Simulation summary

Calculations on YSc2InN4 (P4mm) with LDA yield an electron effective mass of 0.24 m_e.